orthorhombic copper(I) telluride (Cu$_2$Te) (space group Cmcm), neutral copper vacancy (10-fold site), calculated in a cell of 36 atoms by rVV10 → D(E) averaged from about 0.4 eV below to about 0.4 eV above E$_F$ 0.461 states/eV per atom
triclinic ordered Zr$_{0.5}$Ti$_{0.5}$Te$_3$ (space group P$\bar{1}$) by HSEsol → D(E) averaged from about 0.4 eV below to about 0.4 eV above E$_F$ 0.235 states/eV per atom
tetragonal Pd$_2$Au (space group I4/mmm) by rev-vdW-DF2 → D(E) averaged from about 0.4 eV below to about 0.4 eV above E$_F$ 1.264 states/eV per atom
trigonal PdPt$_2$NiGe$_2$ (space group P3m1), substitutional iridium impurity at the platinum site (next to 4 Ge, 3 Pd and 3 Pt), 1 out of 12 by hybrid DFT (HSE06) → D(E) averaged from about 0.4 eV below to about 0.4 eV above E$_F$ 0.280 states/eV per atom